{"formula": "La4PTe3", "sg": "#166", "xc": "DFT-HSE06", "calculated band gap [eV]": 0.00}
{"formula": "Co2C", "sg": "Pnnm", "case": "-1.5% uniaxial strain along [100]", "xc": "DFT-PBEsol", "calculated band gap [eV]": 0.00}